| formula | space group | case | method | EA [eV] |
|---|---|---|---|---|
| Rb3BAs2 | C2/c | (110) face, slab thickness = 19.5 Å | r²SCAN | 1.19 |
| InGaSSe | Pmn2_1 | (100) face, slab thickness = 9.7 Å | r²SCAN | 3.99 |
| Y2Zr2O7 | C2/m | (010) face, slab thickness = 9.4 Å | HSE12 | 1.58 |
| MgHfAs2 | R-3m | (11-20) face, slab thickness = 7.6 Å | MS1 | 4.08 |